Calculated properties

DFT (r2SCAN) predicts that a (010)-oriented surface of magnesium rhodium iridium oxide (MgRhIr2O8) (Immm) has a WF of 6.40 eV. DFT (r2SCAN) gives niobium bismuth telluride (Nb6BiTe) (Pm-3) a lowest Γ-point optical vibrational wavenumber of 97 cm-1 and a highest Γ-point phonon frequency without LO–TO splitting of 245 cm-1. DFT (r2SCAN) gives cesium barium niobium oxide (Cs2Ba5Nb6O21) (R-3m) a shear modulus μ of 40 GPa and a modulus of elasticity of 104 GPa. hybrid DFT (HSE06) gives As2DyK3O8 (P-3m1) an enthalpy of formation of -2.10 eV/atom. DFT (r2SCAN) predicts that LaCdB5O10 (P21/c) has a computed electronic band gap of 5.24 eV. DD-r2SCANH with spin-orbit coupling predicts that calcium copper gallium phosphide (Ca2CuGa2P3) (P-6m2) has a DD-r2SCANH minimum direct gap minus fundamental gap of 0.50 eV. DFT (r2SCAN) gives samarium magnesium silicide (SmMgSi) (Pnma) an enthalpy of formation of -0.59 eV/atom. DFT (r2SCAN) predicts that barium zirconium titanium oxide (Ba2Zr2TiO8) (Cm) has a ρ_calc of 5.79 g/cc, an energy relative to competing phases of 58 meV per atom and a cohesive energy per atom of 6.80 eV/atom.